Computed values

When RbKPtTe2 in Imm2 is calculated with SOGGA11, the GH is 7.45 GPa, the VRH-averaged elastic modulus E is 19.49 GPa, the Hill-averaged Poisson ratio is 0.308, the aggregate compressional wave velocity VP is 2.375 km/s, the transverse acoustic velocity vT in polycrystalline form is 1.251 km/s and the Debye temperature from elastic constants is 121.7 K.
We ran MACE-MPA-0 (machine-learned potential) on Mg₃Pd₂In in #123 and found that its GH is 24.18 GPa, its VRH-averaged elastic modulus E is 63.78 GPa, its C11 is 89.78 GPa, its C12 is 45.08 GPa, its C13 is 51.46 GPa and its C33 is 61.26 GPa.